{"compound": "a single Cu adatom on Cu(111) with Pb in a quarter of its top layer", "method": "transition-state theory on PBEsol with r²SCAN+rVV10's prefactor", "remark": "not checked against measurements; the added element's arrangement is assumed", "rate constant k_hop(25 °C) per path, easiest direction [s⁻¹]": 4900, "rate constant k_hop(100 °C) per path, easiest direction [s⁻¹]": 280000, "rate constant k_hop(250 °C) per path, easiest direction [s⁻¹]": 2.7e+07, "rate constant k_hop(400 °C) per path, easiest direction [s⁻¹]": 3.5e+08}